Calculated properties

crystal, symmetry, system, theory, result
Ba3PtO4, "I4/mmm, #139", +0.5% biaxial strain parallel to (001), r²SCAN, E_strain 0.855 meV/atom; average of the two in-plane principal stresses (tension taken as positive) 1.504 GPa
Au3BiS4, "I-42m, #121", -, r2SCAN+SOC, electronic DOS in a window of about ±0.2 eV centered on the Fermi energy 0.609 states/eV per atom
TaWRu, "Amm2, #38", -, r²SCAN, D_calc 16.28 g/cm³; ⟨dNN⟩ 2.676 Å; a-axis length 3.153 Å; cell length b 4.423 Å; c-axis length 13.63 Å; mean bond length between the Ru site and its 8 nearest neighbours 2.761 Å
Cu2ZnSnS2Te2, "Fmm2, #42", P = 2 GPa, r²SCAN, volume 23.3 Å3/atom
MnRh2Al3, "P4/mmm, #123", "+1.5% biaxial strain in (001), no Poisson relaxation", LDA, electronic DOS in a window of about ±0.2 eV centered on the Fermi energy 0.482 states/eV per atom; spin polarisation in the vicinity of the Fermi level -65.88 %; highest spin magnetic moment among all atomic sites 1.482 μB; E_strain 8.124 meV/atom; average of the two in-plane principal stresses (tension taken as positive) 6.795 GPa
Cd2B, "P-3m1, #164", -, r²SCAN, D_calc 8.045 g/cm³; ⟨dNN⟩ 2.512 Å; a-axis length 3.174 Å; average distance from the Cd site to the atoms in its nearest-neighbour shell 2.962 Å
SrLaAg2Sb2, "P-3m1, #164", at the lattice parameters of SrLaPd2Sb2, GGA-PBEsol, minimum optical phonon frequency ω_min at the Γ point (imaginary modes negative) 50.19 cm-1
Sr2HfS4, "Pbam, #55", -, GW (G0W0@HSE06), calculated smallest valence-to-conduction band gap at the same k-point 2.930 eV